Calculations on pyrite-type IrO2 with PET-OMat-S (machine-learned potential) yield a lowest zone-center optical phonon frequency (negative if imaginary) of 185.0 cm-1.